According to r²SCAN+rVV10, fluorinated monoclinic ZrO2(001), with 7.5 bridging F per nm², after adsorbing 7.5 HF per nm² (1.07 nm² cell) (remark: a rebuilt layer, which a real surface needn't reach; from a provisional projection) has an initial-state average ICOHP of the back bonds to Zr left unbroken, for surface O that gains 2 added H neighbors of -6.53 eV and an avg. ICOHP (O–Zr back bonds, intact), after modification, surface O bound to 2 added H of -2.69 eV.